Simulation summary

* ZnBi₂O₆ [#162], neutral Zn_Bi center, supercell size: 27 atoms: SOGGA calculated gap between filled and empty levels 0.000 eV
* lithium orthoniobate [#217], Sr_Nb center, 1 of 4 replaced: evGW0@r2SCAN calculated gap between filled and empty levels 3.234 eV
* TiGaF₅ [#15], La_Ti center, 1 of 4 replaced: r²SCAN calculated gap between filled and empty levels 0.181 eV
* ZrSnS₄ [#31], Mo_Sn center, 1 of 4 replaced: r2SCAN0 (remark: doubtful: the run may have ended in a false, metastable or unconverged electronic or spin state) calculated gap between filled and empty levels 0.000 eV, net spin moment of the cell 0.500 μB, largest spin moment on one atom 0.634 μB
* GeSi2C3 [Cm], neutral C vacancy (site 3 of 3), 54-atom cell: EV93 calculated gap between filled and empty levels 0.140 eV
* Cd5Hg3Se4Te4 [Pm], Ag substituting for Hg (site 1 of 3), 1 in 6: GAM calculated gap between filled and empty levels 0.000 eV
* LaBiTe [#129]: r²SCAN calculated gap between filled and empty levels 0.000 eV
* Ga₄Al₃N₃P₄ [#8], S_N center (next to 4 Al), 1 of 9 replaced: HSE06 calculated gap between filled and empty levels 0.000 eV